Computed values

| Compound | Method | Remark | Ru-H distance in the transition state (breaking bond) [Å] | Magnitude of the transition state's imaginary frequency (rigid slab) [cm-1] | Net Bader charge on the adsorbate in the transition state [e] | Zero-point correction to the forward barrier [eV] |
|---|---|---|---|---|---|---|
| the reaction RuHF4* → RuF4* + H* on Ru(0001) | rev-vdW-DF2 | further bonds break past the saddle | 2.23 | 525 | -1.28 | -0.08 |